compound  system  theory  remark  length of the new N-H bond in the product [Å]
β-Si3N4(0001) with 6.0 NH2 and 6.0 NH per nm²  etch step (*N)SiF3 + H2O(g) → *NH + SiF3(OH)(g) (H2O breaking the last Si-N back bond; once the site has reacted with 2 HF; the site also has a dative bond), 1.50 nm² cell  r2SCAN+rVV10  the reference surface relaxed to a lower form  1.01
AlN(10-10) (clean surface)  etch step *NH + HBr(g) → Br (on 1 Al) + *NH-H (HBr splitting its H-Br bond; once the site has reacted with 1 HBr), computational cell spanning 0.93 nm² in the surface plane  r2SCAN+rVV10  -  1.03
amorphous MoO3 slab with a surface OH density of 4.1 per nm², modeling the native oxide on molybdenum  reaction pyridine → C5H5N(H)* (in which the surface's O-H bond parts, with what it took from the surface in brackets), cell footprint 1.46 nm²  r2SCAN+rVV10  one patch of a glass that a learned potential made; other bonds change too  1.03